{"formula": "SrZnB2O5", "sg": "C2", "case": "neutral B monovacancy, cell size N_atoms = 27", "xc": "GGA-PBEsol", "total spin magnetic moment of the cell [μ_B]": 1, "maximum spin magnetic moment on a single atom [μ_B]": 0.329}